According to r2SCAN, Ti8C4ON3 (space group R-3m) has a mean net atomic charge of Ti from Bader analysis of 1.82 e, a mean net atomic charge of C from Bader analysis of -1.94 e, a mean net atomic charge of O from Bader analysis of -1.44 e and a mean net atomic charge of N from Bader analysis of -1.78 e.
According to r2SCAN, In7 Sn4 Sr1 (space group #2) has a Vzz(Sr) of 2.57 ×10²¹ V/m², a ηQ(Sr) of 0.97, a Sr NQCC (absolute value) of 18.9 MHz and a position of the highest-frequency peak in the strontium NQR spectrum of 2.90 MHz.
According to r²SCAN shifted to the HSE06 gap, sodium hexafluorotantalate (space group #225) has a zero-frequency electronic refractive index of 1.38, an ion-clamped dielectric constant of 1.90, an index of refraction at 589 nm of 1.39, an Abbe value of 67, a direct absorption onset at α = 1 μm⁻¹ of 8.75 eV and a calculated absorption onset relative to the band gap of 0.06 eV.
At the r2SCAN level, Sc9MgZr2 (space group P4/mmm) shows a n(Sc 3d) per atom summed over filled states of 1.8, a band center ε_3d − EF of occupied Sc states of -0.91 eV, a n(Zr 4d) per atom summed over filled states of 3.4 and a band center ε_4d − EF of occupied Zr states of -0.93 eV.
According to r2SCAN, the 193Ir Mössbauer spectrum of Fe2Rh5Ir5 (space group P-1) has a ⟨δ⟩ relative to Ir metal of 0.56 mm/s.
At the r²SCAN shifted to the HSE06 gap + SOC level, I4 K2 Rb1 Tl1 (space group #10) shows a zero-frequency electronic refractive index of 1.88, an ion-clamped dielectric constant of 3.53, an index of refraction at 589 nm of 1.95, an optical birefringence (λ → ∞) of 0.011, an optical anisotropy Δn (589 nm) of 0.014 and an Abbe value of 16.
At the r2SCAN level, Sc2ZrIn3 (space group P4/mmm) shows a mean net atomic charge of Sc from Bader analysis of 1.24 e, a mean net atomic charge of Zr from Bader analysis of 0.88 e and a mean net atomic charge of In from Bader analysis of -1.12 e.
According to r2SCAN, Ca1 Ni1 Pa1 S4 (space group #11) has a wavelength of the reflectance dip of 420 nm and a reflectance at the local minimum of the reflection spectrum of 23 %.